r2SCAN predicts that a Ga atom (bonded to 4 O; 2.41 Å from the defect) at interstitial H (charge +1; as a hydroxyl; nearest metals Ga at 2.3 Å, Ga at 2.4 Å, Zn at 2.6 Å, Zn at 2.6 Å and Ga at 2.9 Å) in am-InGaZnO4 (remark: such values missed their lab check; a learned potential made the glass) has a quadrupole coupling C_Q of ⁷¹Ga of 17.0 MHz and a field-gradient asymmetry η of 0.36.